Computed values

Calculations on the (11-20) surface of ordered Cd0.25Zn0.75O in P3m1, trigonal (6.6-Å-thick slab) with DFT (r2SCAN) yield an ionization potential of 6.11 eV.
Calculations on a (110) surface slab of CuSn4 (thickness t ≈ 8 Å) with DFT-PBEsol (remark: doubtful) yield a density of electronic states g(E) within roughly 0.2 eV on either side of the Fermi level of 0.401 states/eV per atom.
Calculations on TiGeN2O in Cc, monoclinic with DFT-PBE (remark: doubtful) yield a conduction-band effective mass of 2.00 m_e.
With MACE-MPA-0+D3(BJ) (machine-learned potential), we obtain for a Ge-on-Sb substitution (site 1 of 2) in ordered BiSbS0.5Te2.5 in Cm, monoclinic (1-in-6 replacement) an energy of substitution of 0.15 eV.
With DFT (LDA), we obtain for a sheet of WMoSe4 in C2/m (1 layer) a conduction band minimum below the vacuum level of 4.03 eV.
Calculations on a Si-on-N substitution in AgNO2 in Imm2, orthorhombic (1-in-8 replacement) with r2SCAN+D3(BJ) yield a cell length a of 3.271 angstrom, a b lattice parameter of 6.332 angstrom, a cell length c of 5.178 angstrom, an average distance from the dopant site to its 2 nearest neighbors of 1.596 angstrom and a ΔV_atom/V_atom of 2.887 %.
Calculations on a neutral Br-site vacancy in VBrCl in Cm, monoclinic (calculated in a cell of 36 atoms) with r2SCAN+D3(BJ) yield a net spin magnetisation per cell of 1 μB and a max. atomic spin moment ms of 2.508 μB.
With r2SCAN+SOC, we obtain for ordered Ge0.5Si0.5N in I-42d, tetragonal a formation energy per atom of -0.19 eV atom⁻¹.
With MS2, we obtain for Zn substituting for Ni (4-fold site) in LaNi2As2 in Cmme (1 in 12) (remark: doubtful: it includes the strain energy of another functional's geometry) an energy of substitution of 0.51 eV.
Calculations on an ultrathin sheet of ordered ZrSnS2.5Se1.5 with DFT-PBEsol yield a cell length a of 6.494 angstrom, a b lattice parameter of 7.312 angstrom, a mean nearest-neighbour distance of 2.558 angstrom, a vertical height h between the lowest and highest atoms of 3.164 angstrom and a mean bond length at the Sn site for 6-fold coordination of 2.631 angstrom.
Calculations on the (010) surface of Al6P2As3Sb in Cm, monoclinic (18.2-Å-thick slab) with DFT (r2SCAN) yield a mean nearest-neighbour distance of 2.407 angstrom, a film thickness (nucleus to nucleus) of 16.69 angstrom and a closest atom–atom distance of 2.294 angstrom.
Calculations on a Zn-on-Ag substitution in ordered NaAgSe0.25S0.25Te0.5 in I4mm, tetragonal (1-in-8 replacement) with DFT (LDA) yield a calculated maximum gap around the Fermi energy of 0.272 eV and a calculated HOMO-LUMO energy gap ΔEHL of 0.000 eV.
With DFT-PBEsol, we obtain for the (100) surface of KLaTi2O6 in I-42m (8.2 Å film) a mean nearest-neighbour distance of 1.991 angstrom, a film thickness (nucleus to nucleus) of 7.497 angstrom and a closest atom–atom distance of 1.762 angstrom.
With DFT-PBEsol, we obtain for a neutral Te-site vacancy (site 1 of 4) in a sheet of MoTe4Br (calculated in a cell of 36 atoms) a vertical height h between the lowest and highest atoms of 4.502 angstrom, an average outward displacement of the defect's nearest neighbors of -0.219 angstrom and a largest host-atom relaxation distance of 0.501 angstrom.
With DFT-PBEsol, we obtain for the (010) surface of PdNiGe2 in P2_1/m, monoclinic (5.3-Å-thick slab) a mean nearest-neighbour distance of 2.342 angstrom, a film thickness (nucleus to nucleus) of 3.433 angstrom and a closest atom–atom distance of 2.278 angstrom.
With DFT-PBE, we obtain for a La-on-Zr substitution (site 1 of 2) in Zr2TiGeO8 in Pmmm, orthorhombic (16.7% La-doped) a cell length a of 3.180 angstrom, a b lattice parameter of 6.663 angstrom, a cell length c of 6.820 angstrom, an average distance from the dopant site to its 6 nearest neighbors of 2.324 angstrom and a ΔV_atom/V_atom of 3.076 %.
With HSEsol, we obtain for a sheet of Bi2SbAsSe3Te3 (remark: doubtful) a conduction band minimum below the vacuum level of 4.74 eV.
Calculations on an ultrathin sheet of ordered MoS1.5Se0.5 in Cm, monoclinic (N = 2 layers) with DFT (LDA) yield a calculated smallest valence-to-conduction band gap at the same k-point of 1.331 eV.
Calculations on the (11-20) surface of ordered Cd0.5Zn0.5 in P-6m2, hexagonal (5.8-Å-thick slab) with DFT-PBE yield an E_vac − EF of 3.75 eV.
Calculations on ZrTa2Nb3N6 in Pm, monoclinic with DFT (r2SCAN) yield a density of electronic states g(E) within roughly 0.4 eV on either side of the Fermi level of 0.270 states/eV per atom.
Calculations on the (010) surface of orthorhombic TiNiSi in Pnma, orthorhombic (5.4-Å-thick slab) with DFT (LDA) yield an E_vac − EF of 4.64 eV.
With optB88-vdW, we obtain for a Cl-on-S substitution in ordered HfS0.5SeTe0.5 in P3m1, trigonal (25% Cl-doped) (remark: doubtful) a density of electronic states g(E) within roughly 0.4 eV on either side of the Fermi level of 0.258 states/eV per atom.
Calculations on ordered In0.5Al0.5P0.5Sb0.5 in R3m, rhombohedral with DFT (r2SCAN) yield a cell length a of 4.277 angstrom and a cell length c of 20.82 angstrom.
Calculations on Sr3CaHg2Sn2 in P-4m2 with BLYP yield a formation energy per atom of -0.73 eV atom⁻¹.
With SCAN, we obtain for LuIn3 in Pm-3m, cubic a density of electronic states g(E) within roughly 0.2 eV on either side of the Fermi level of 0.397 states/eV per atom.
With PET-MAD-S 1.6 (machine-learned potential), we obtain for the (10-11) surface of GeP3 in R-3m, rhombohedral (10.3-Å-thick slab) an E_surf of 0.47 J/m^2.
Calculations on the (110) surface of rock-salt BaTe in Fm-3m, cubic (12.5-Å-thick slab) with PBE+D3 yield an E_surf of 0.67 J/m^2.
With PET-OMat-S (machine-learned potential), we obtain for the (11-20) surface of Mo2Co2NiSi4 in P3m1, trigonal (5.6-Å-thick slab) an E_surf of 1.70 J/m^2.
Calculations on the (100) surface of MgAl2 in Cmcm, orthorhombic (4.2-Å-thick slab) with DFT (r2SCAN) (remark: doubtful: it includes the strain energy of another functional's geometry) yield an E_surf of 0.94 J/m^2.
Calculations on Rb2PtC2 in P-3m1, trigonal with HSE06@PBE yield a calculated smallest valence-to-conduction band gap at the same k-point of 1.879 eV.
Calculations on a N-on-S substitution (site 2 of 3) in SnSSe in P3m1, trigonal (1-in-12 replacement) with HSE06+D3(BJ) yield a calculated HOMO-LUMO energy gap ΔEHL of 0.929 eV, a net spin magnetisation per cell of 1 μB and a max. atomic spin moment ms of 0.605 μB.
With DFT (LDA), we obtain for CsMn2P2 in I4/mmm, tetragonal (remark: doubtful: it includes the strain energy of another functional's geometry) a formation energy per atom of -0.47 eV atom⁻¹.